| Crystal | Symmetry | System | Theory | Remark | Result |
|---|---|---|---|---|---|
| orthorhombic CsRbSr2Cl6 | Amm2 | -1% biaxial strain parallel to (001) | DFT (r2SCAN) | - | maximum first-shell bond length around strontium 2.921 Å; lattice strain perpendicular to the (001) planes 1.569 % |
| tetragonal LiAgPbN2 | P-4m2 | - | DFT (PBE) | - | elastic stiffness constant C44 16.63 GPa; Hill-averaged Poisson ratio 0.329; speed of sound (longitudinal, polycrystalline) 3.775 km s⁻¹; transverse elastic wave velocity in the polycrystal 1.905 km s⁻¹; Debye temperature from elastic constants 253.0 K |
| hexagonal Cu2NiSe3 | P-6m2 | - | rVV10 | - | magnetization M 0.10 μB per atom |
| tetragonal TiNbO4 | I-4m2 | - | DFT (PBE) | - | magnetization M 0.11 μB per atom |
| orthorhombic PbFe2OS2 | Pmmn | fixed BaFe2OS2 cell | DFT-LDA | - | magnetization M 1.13 μB per atom |
| tetragonal KCeTiO4 | P4/nmm | - | DFT (PBEsol) | - | largest single-site spin moment (m_max) 0.682 μ_B |
| tetragonal KLaTi2O6 | I-42m | fixed KLaZr2O6 cell | DFT (r2SCAN) | - | average nearest-neighbor distance 2.202 Å; mean bond length between the Ti site and its 6 nearest neighbours 2.071 Å |
| trigonal CoAl2 | P-3m1 | - | DFT (PBEsol) | - | volume per atom 13.3 Å³ per atom |
| Zn3O2S | Imm2 | at 6 GPa | DFT (PBEsol) | - | average electron effective mass 0.13 m₀ |
| orthorhombic Ti2N2O | Cmc21 | -2% biaxial strain parallel to (100) | rSCAN | doubtful | harmonic mean of the directional hole effective masses 2.162 m₀ |
| tetragonal BaPb3Al2Ta2O12 | I4mm | - | DFT (PBEsol) | - | volume per atom 12.3 Å³ per atom |
| monoclinic Hf3WSi2 | C2 | - | DFT (PBE) | - | enthalpy of formation -0.57 eV/atom |
| rhombohedral TiCrO3 | R32 | +1% biaxial strain parallel to (0001) | DFT (PBE) | - | volume per atom 10.3 Å³ per atom |
| orthorhombic ordered Ta0.25Nb0.75C | Cmmm | - | DFT (PBE) | - | volume per atom 11.3 Å³ per atom |
| Pb3PSb | P2 | P2 order | DFT (PBEsol) | - | DOS near EF (about ±0.4 eV) 0.377 states/eV per atom; ΔE relative to the Pmm2 configuration 12.02 meV per atom |
| tetragonal Sr2HfRuO6 | I4/m | shear strain of +3.38% between the [110] and [001] directions | DFT (PBE) | doubtful: the cells may differ in a second way, such as a distortion that only some of them made, so their differences needn't come from the stated change | DOS near EF (about ±0.2 eV) 0.283 states/eV per atom; near-EF spin polarization -98.92 %; E(ε) − E(0) 1.997 meV per atom; shearing stress 1.985 GPa |